First-principles data

At the r²SCAN level, Re2WMoO12 (space group P4mm) (remark: doubtful: it includes the strain energy of another functional's geometry) shows a W3MoO12–Re3MoO12 mixing energy (P4mm endmembers as reference) of 10.10 meV/atom.
At the MACE-MPA-0 (machine-learned potential) level, MoW2ReO12 (space group #99) (remark: doubtful: the cell and its end members may not have kept one structure) shows a W3MoO12–Re3MoO12 mixing energy (P4mm endmembers as reference) of 9.139 meV/atom.